Task: estimate the r2SCAN+rVV10 result for Sr-Ti co-doped wurtzite AlN with 12.5% Sr and 12.5% Ti on the cation sites (zero pressure, one Al36Sr6Ti6N48 SQS, single-domain state).
Answer: clamped-ion piezoelectric coefficient e33 -0.57 C/m2, internal-strain contribution to the piezoelectric constant e33 1.83 C/m2 and clamped-ion component C33 of the elastic tensor 399 GPa

Q: What does r2SCAN+rVV10 give for wurtzite Al0.75Sc0.25N with C on 4.17% of the anion sites and O on 4.17% of the anion sites (stress-free, one quasi-random Al36Sc12C2N44O2 cell, single domain)?
A: The clamped-ion piezoelectric coefficient e33 is -0.46 C/m2, the internal-strain contribution to the piezoelectric constant e33 is 2.96 C/m2 and the clamped-ion component C33 of the elastic tensor is 379 GPa.

Task: estimate the r2SCAN+rVV10 result for Mg-Ta co-doped wurtzite AlN with 4.17% Mg and 2.08% Ta on the cation sites (zero pressure, one Al45Mg2TaN48 SQS, single-domain state).
Answer: clamped-ion piezoelectric coefficient e33 -0.44 C/m2, internal-strain contribution to the piezoelectric constant e33 2.05 C/m2 and clamped-ion component C33 of the elastic tensor 459 GPa

Q: What does r2SCAN+rVV10 give for w-GaN:Sc with Sc at 33.3% of cation sites ((0001) layer biaxially strained by 0%, one quasi-random Ga32Sc16N48 structure, one polar domain)?
A: The clamped-ion piezoelectric coefficient e33 is -0.88 C/m2, the internal-strain contribution to the piezoelectric constant e33 is 2.63 C/m2 and the clamped-ion component C33 of the elastic tensor is 359 GPa.

Task: estimate the r2SCAN+rVV10 result for polar orthorhombic (Pca21) HfO2 with Al on 6.25% of the cation sites and compensating vacancies on 1.56% of the O sites ((111) film at -1% biaxial strain, one quasi-random Hf30Al2O63 cell, single domain, axis 1 the long one and 3 along the polarization as counted from fluorite).
Answer: clamped-ion piezoelectric coefficient e33 0.55 C/m2, internal-strain contribution to the piezoelectric constant e33 -2.17 C/m2 and clamped-ion component C33 of the elastic tensor 475 GPa

Task: estimate the r2SCAN+rVV10 result for w-GaN:Y with Y at 33.3% of cation sites ((0001) layer biaxially strained by -3%, one quasi-random Ga32Y16N48 structure, one polar domain).
Answer: clamped-ion piezoelectric coefficient e33 -0.97 C/m2, internal-strain contribution to the piezoelectric constant e33 1.97 C/m2 and clamped-ion component C33 of the elastic tensor 366 GPa

Task: estimate the r2SCAN+rVV10 result for Zn-Sn co-doped wurtzite AlN with 4.17% Zn and 4.17% Sn on the cation sites (zero pressure, one Al44Zn2Sn2N48 SQS, single-domain state).
Answer: clamped-ion piezoelectric coefficient e33 -0.46 C/m2, internal-strain contribution to the piezoelectric constant e33 1.95 C/m2 and clamped-ion component C33 of the elastic tensor 466 GPa

Task: estimate the r2SCAN+rVV10 result for Be-Si co-doped wurtzite AlN with 16.7% Be and 16.7% Si on the cation sites (zero pressure, one Al32Be8Si8N48 SQS, single-domain state).
Answer: clamped-ion piezoelectric coefficient e33 -0.48 C/m2, internal-strain contribution to the piezoelectric constant e33 1.75 C/m2 and clamped-ion component C33 of the elastic tensor 510 GPa

Task: estimate the r2SCAN+rVV10 result for wz-AlN:Y (25 at.% of cations) with Y in unbroken [0001] columns (σ = 0, Al36Y12N48 supercell, monodomain).
Answer: clamped-ion piezoelectric coefficient e33 -0.48 C/m2, internal-strain contribution to the piezoelectric constant e33 2.29 C/m2 and clamped-ion component C33 of the elastic tensor 395 GPa

Task: estimate the r2SCAN+rVV10 result for wurtzite GaN ((0001) film at 0% biaxial strain, single domain).
Answer: clamped-ion piezoelectric coefficient e33 -0.87 C/m2, internal-strain contribution to the piezoelectric constant e33 1.66 C/m2 and clamped-ion component C33 of the elastic tensor 466 GPa

Q: What does r2SCAN+rVV10 give for wurtzite GaN with Er on 33.3% of the cation sites (stress-free, one quasi-random Ga32Er16N48 cell, single domain)?
A: The clamped-ion piezoelectric coefficient e33 is -0.81 C/m2, the internal-strain contribution to the piezoelectric constant e33 is 2.61 C/m2 and the clamped-ion component C33 of the elastic tensor is 345 GPa.

Q: What does r2SCAN+rVV10 give for w-GaN:Y with Y at 8.33% of cation sites ((0001) layer biaxially strained by 0%, one quasi-random Ga44Y4N48 structure, one polar domain)?
A: The clamped-ion piezoelectric coefficient e33 is -0.87 C/m2, the internal-strain contribution to the piezoelectric constant e33 is 1.99 C/m2 and the clamped-ion component C33 of the elastic tensor is 424 GPa.

Task: estimate the r2SCAN+rVV10 result for o-HfO2:Zr (Pca2₁, 50% of cations) with the dopants filling successive neighbouring cation planes stacked along [100] (fully relaxed Hf16Zr16O64 supercell, single-domain, x_1 along the long axis and x_3 along P, with P referenced to fluorite).
Answer: clamped-ion piezoelectric coefficient e33 0.64 C/m2, internal-strain contribution to the piezoelectric constant e33 -2.18 C/m2 and clamped-ion component C33 of the elastic tensor 438 GPa

Q: What does r2SCAN+rVV10 give for wurtzite GaN with Lu on 33.3% of the cation sites (stress-free, one quasi-random Ga32Lu16N48 cell, single domain)?
A: The clamped-ion piezoelectric coefficient e33 is -0.79 C/m2, the internal-strain contribution to the piezoelectric constant e33 is 2.55 C/m2 and the clamped-ion component C33 of the elastic tensor is 353 GPa.

Q: What does r2SCAN+rVV10 give for wurtzite GaN with Gd on 8.33% of the cation sites ((0001) film at -3% biaxial strain, one quasi-random Ga44Gd4N48 cell, single domain)?
A: The clamped-ion piezoelectric coefficient e33 is -1.01 C/m2, the internal-strain contribution to the piezoelectric constant e33 is 1.53 C/m2 and the clamped-ion component C33 of the elastic tensor is 469 GPa.

Q: What does r2SCAN+rVV10 give for Mg-Ge co-doped wurtzite GaN with 25% Mg and 25% Ge on the cation sites (zero pressure, one Ga24Mg12Ge12N48 SQS, single-domain state)?
A: The clamped-ion piezoelectric coefficient e33 is -0.69 C/m2, the internal-strain contribution to the piezoelectric constant e33 is 1.64 C/m2 and the clamped-ion component C33 of the elastic tensor is 423 GPa.

Q: What does r2SCAN+rVV10 give for w-GaN:Sc with Sc at 8.33% of cation sites (zero pressure, one Ga44Sc4N48 SQS, single-domain state)?
A: The clamped-ion piezoelectric coefficient e33 is -0.88 C/m2, the internal-strain contribution to the piezoelectric constant e33 is 1.87 C/m2 and the clamped-ion component C33 of the elastic tensor is 436 GPa.

Q: What does r2SCAN+rVV10 give for w-GaN:Sc with Sc at 50% of cation sites ((0001) layer biaxially strained by +1%, one quasi-random Ga24Sc24N48 structure, one polar domain)?
A: The clamped-ion piezoelectric coefficient e33 is -0.69 C/m2, the internal-strain contribution to the piezoelectric constant e33 is 3.95 C/m2 and the clamped-ion component C33 of the elastic tensor is 309 GPa.

Task: estimate the r2SCAN+rVV10 result for polar orthorhombic (Pca21) HfO2 with Gd on 6.25% of the cation sites and compensating vacancies on 1.56% of the O sites ((111) film at +2% biaxial strain, one quasi-random Hf30Gd2O63 cell, single domain, axis 1 the long one and 3 along the polarization as counted from fluorite).
Answer: clamped-ion piezoelectric coefficient e33 0.56 C/m2, internal-strain contribution to the piezoelectric constant e33 -2.06 C/m2 and clamped-ion component C33 of the elastic tensor 424 GPa

Task: estimate the r2SCAN+rVV10 result for wurtzite ZnO with Na on 4.17% of the cation sites and compensating vacancies on 2.08% of the O sites (stress-free, one quasi-random Zn46Na2O47 cell, single domain).
Answer: clamped-ion piezoelectric coefficient e33 -0.60 C/m2, internal-strain contribution to the piezoelectric constant e33 1.92 C/m2 and clamped-ion component C33 of the elastic tensor 291 GPa

Q: What does r2SCAN+rVV10 give for ZrO2 (polar orthorhombic, No. 29) doped with Ca and W on 6.25% and 6.25% of the cation sites respectively (fully relaxed, one Zr28Ca2W2O64 special quasirandom structure (SQS), single-domain, x_1 along the long axis and x_3 along P, with P referenced to fluorite)?
A: The clamped-ion piezoelectric coefficient e33 is 0.64 C/m2, the internal-strain contribution to the piezoelectric constant e33 is -2.46 C/m2 and the clamped-ion component C33 of the elastic tensor is 422 GPa.

Q: What does r2SCAN+rVV10 give for polar orthorhombic (Pca21) Hf0.5Zr0.5O2 with Gd on 12.5% of the cation sites and compensating vacancies on 3.12% of the O sites ((111) film at -2% biaxial strain, one quasi-random Hf14Zr14Gd4O62 cell, single domain, axis 1 the long one and 3 along the polarization as counted from fluorite)?
A: The clamped-ion piezoelectric coefficient e33 is 0.50 C/m2, the internal-strain contribution to the piezoelectric constant e33 is -1.69 C/m2 and the clamped-ion component C33 of the elastic tensor is 439 GPa.

Task: estimate the r2SCAN+rVV10 result for polar orthorhombic (Pca21) ZrO2 with In on 6.25% of the cation sites and compensating vacancies on 1.56% of the O sites (stress-free, one quasi-random Zr30In2O63 cell, single domain, axis 1 the long one and 3 along the polarization as counted from fluorite).
Answer: clamped-ion piezoelectric coefficient e33 0.61 C/m2, internal-strain contribution to the piezoelectric constant e33 -1.97 C/m2 and clamped-ion component C33 of the elastic tensor 422 GPa

Q: What does r2SCAN+rVV10 give for ZrO2:Y (Pca2₁, Y on 6.25% of cation sites, 1.56% of O sites vacant for charge balance), dopants filling adjacent (010) cation planes in turn (fully relaxed Zr30Y2O63 supercell, single-domain, x_1 along the long axis and x_3 along P, with P referenced to fluorite)?
A: The clamped-ion piezoelectric coefficient e33 is 0.60 C/m2, the internal-strain contribution to the piezoelectric constant e33 is -2.33 C/m2 and the clamped-ion component C33 of the elastic tensor is 415 GPa.